First-principles data

Compound	Symmetry	Method	Remark	Magnetization M [μ_B/atom]
ZrBi3	P21/m	r2SCAN+D4	-	0.00
Pt6Cu2Be	P-31m	r2SCAN meta-GGA	-	0.00
BiCdSbO6	P312	r2SCAN+rVV10	-	0.00
ZrZnAs2	Pmmn	r2SCAN meta-GGA	-	0.00
Pd6Zn2Si	P-62m	r2SCAN meta-GGA	-	0.00
CuAlF₆	R3̄	r2SCAN meta-GGA	-	0.25
SrNbO3	I4/mcm	r2SCAN meta-GGA	-	0.00
Nb₃W₅	Im3̄m	r2SCAN meta-GGA	-	0.00
SrTa₂Sb₂O₉	R32	r2SCAN meta-GGA	-	0.00
NbCoAl	Cmcm	r2SCAN meta-GGA	-	0.60
AgTaMoS₄	Pmma	r2SCAN+rVV10	-	0.00
Tc₄Pd₃Zn	P6̄m2	r2SCAN meta-GGA	-	0.00
RbBa4TaNb12O22	I4mm	r2SCAN meta-GGA	-	0.00
Li₁₅CuAl₁₆O₃₂	P3m1	HSE06 hybrid DFT	-	0.00
LuCuTeSe	P3m1	r2SCAN meta-GGA	-	0.00
La₆Cu₇ScO₁₄	R3̄	r2SCANh	-	0.00
Na2BaGeTe4	I-42m	DFT (PBEsol)	-	0.00
AlB₃₁N₃₂	P4̄3m	r2SCAN meta-GGA	-	0.00
InGaTeSe	Pnma	r2SCAN meta-GGA	-	0.00
ordered Ba₀.₆₂₅Ca₀.₃₇₅Te	R3̄m	r2SCAN+rVV10	-	0.00
Hg₁₁MoTe₄S₈	P1	r2SCAN+rVV10	-	0.00
Mg₇Cu₈CdP₈	P4̄m2	r2SCAN meta-GGA	-	0.00
tetragonal MnFeAs	P4/nmm	r2SCAN meta-GGA	the magnetic order is undecided	0.93
Hf₂B₃	Cmcm	r2SCAN meta-GGA	-	0.00
Ca₃Sc₈In₃S₁₆	R3̄m	r2SCAN+rVV10	-	0.00
LiCuMg₂Te₃	Cmcm	r2SCAN meta-GGA	-	0.00
La₇Cu₁₆ZrO₃₂	P1	r2SCAN+U	the magnetic order is undecided	0.16
Ru₂W₃O₁₂	Cmm2	r2SCAN meta-GGA	-	0.00
lanthanum chromate(V)	I4₁/a	r2SCAN+U	-	0.17
Ta₁₄S₂₉	P1	r2SCAN+rVV10	the magnetic order is undecided	0.02
Nb₃VO₁₀	C2/m	r2SCAN meta-GGA	-	0.00
MgGa₂₆N₂₇	F4̄3m	r2SCAN meta-GGA	-	0.00